HSE gives TaMoSi2C4 (P3m1, No. 156) (P3m1 chemical order, 10% hetero-pairs) a computed band gap of 0.00 eV.
B3PW91 gives C18H10S4 (P-1, No. 2) a computed band gap of 1.92 eV.